First-principles data

We ran hybrid DFT (HSE06) on monoclinic Cu2ZnSiTe3S [Pc] and found that its mean distance from the Zn site to its 4 nearest neighbours is 2.618 Å.

When trigonal VNb2Pt2S10 [P-3m1] is calculated with r2SCAN+D3(BJ), the density is 5.518 g/cm³, the mean distance to the nearest neighbour is 2.418 Å, the lattice constant a is 3.429 Å, the lattice constant c is 28.01 Å and the mean distance from the Nb site to its 6 nearest neighbours is 2.483 Å.

We ran WC on trigonal Ga2Al2NP3 [P3m1] and found that its theoretical smallest direct gap is 0.158 eV.

We ran DFT (r2SCAN) on monoclinic W5Mo [C2/m] (under biaxial strain of +3.6% in the (100) plane) and found that its longest distance from Mo to its first shell of neighbours is 2.792 Å and its strain normal to the (100) plane is -2.281 %.

We ran PBEsol+DMFT on monoclinic CrTa4NbSi6 [P2/m] and found that its largest lasting moment of a d shell in the paramagnet is 2.756 μB and its largest instantaneous moment of a d shell is 3.144 μB.

We ran hybrid DFT (HSE06) on Na2LiPSe4 [I-4] and found that its theoretical band gap is 2.47 eV.

When Pb2HgSe2Cl2 [C2/m] is calculated with hybrid DFT (HSE06) (remark: doubtful: it relaxed to a cell whose proportions differ from the given one's by over 8%), the theoretical smallest direct gap is 2.894 eV.

We ran PET-OMat-S (machine-learned potential) on cubic FeIr3 [Pm-3m] (+1.5% [110] uniaxial strain) and found that its energy relative to the unstrained cell is 3.667 meV/atom and its uniaxial stress, positive in tension is 5.493 GPa.

When rhombohedral SnGeGa4Se8 [R3m] is calculated with DFT (PBEsol), the reflectance at 589 nm is 32.47 %, the refractive index at 589 nm is 3.323, the extinction coefficient at 589 nm is 0.997, the refractive index at 193 nm is 1.250 and the extinction coefficient at 193 nm is 2.379.

We ran MACE-MPA-0 (machine-learned potential) on In5GaP4Sb2 [Pmm2] (+1.6% biaxial strain in the (010) plane) and found that its volume is 29.0 Å³ per atom.

When rhombohedral HgCdSTe [R3m] (under biaxial strain of -1% in the (0001) plane) is calculated with PET-OMat-S (machine-learned potential) (remark: without LO-TO splitting), the top optical phonon is 243 cm⁻¹.

We ran HSEsol on MgHg3Se3Te [Amm2] and found that its theoretical band gap is 0.30 eV.

When HfWS3Se [R3m] is calculated with DFT (r2SCAN) (remark: doubtful: it includes the strain energy of another functional's geometry), the energy of formation is -1.12 eV per atom.

When cubic MoFeIrGe [F-43m] is calculated with rSCAN (remark: not the ground state), the theoretical band gap is 0.00 eV.

When orthorhombic CrFeIr2 [Pmmm] is calculated with DFT (r2SCAN) (remark: doubtful: it relaxed to a cell whose proportions differ from the given one's by over 8%), the density of states within about 0.2 eV of the Fermi level is 0.821 states/eV per atom, the mean Fermi velocity is 3.721 10⁵ m/s, the spin polarisation near the Fermi level is -0.72 %, the shear modulus (Hill average) is 110.6 GPa, the Young's modulus (Hill average) is 286.6 GPa and the largest spin moment on one atom is 3.262 μB.

We ran DFT (r2SCAN) on rhombohedral MnRu2Ga [R-3m] (under biaxial strain of -0.75% in the (10-10) plane) and found that its density of states within about 0.4 eV of the Fermi level is 0.512 states/eV per atom, its largest spin moment on one atom is 3.040 μB, its energy relative to the unstrained cell is 2.176 meV/atom and its mean in-plane stress, positive in tension is -3.626 GPa.